B2 C2 Mg1(001) surface (Pnnm, #58), 8.3 Å slab by PBEsol → surface energy 2.69 J/m²
ordered CdS0.2Se0.2Te0.6(010) surface (Cm, #8), 6.7 Å slab by HISS (remark: doubtful: it includes the strain energy of another functional's geometry) → surface energy 0.32 J/m²